DFT results

optB88-vdW gives Hf2RuPd [Fm-3m] a V/N of 17.7 Å³/atom.
AM05 predicts that Cd2Ag3 [Immm, No. 71] (-4.5% uniaxial strain along [001]) has a V/N of 17.6 Å³/atom.